First-principles data

Calculations on an O atom (neighbours Zn at 1.95 Å (which has 4 O), Zn at 1.95 Å (5 O), In at 2.04 Å (5 O); 2.46 Å from the defect) at interstitial H (charge -1; as H on metal; nearest metals In at 1.7 Å, Zn at 2.7 Å, In at 2.7 Å, Zn at 3.9 Å and Ga at 3.9 Å) in low-density amorphous InGaZnO4 (5.53 g/cm³) with r2SCAN (remark: not checked against measurements; a learned potential made the glass; usually not the lowest form at this charge; includes a lasting rearrangement of the glass; without the cell's charged background, about 0.2 eV higher per unit of positive charge; with the core hole its sign may differ) yield an initial-state O 1s binding-energy shift (relative to its element's mean in the defect-free film) of -0.86 eV and an initial-state O 1s binding-energy shift (relative to the same atom without the defect) of -0.71 eV.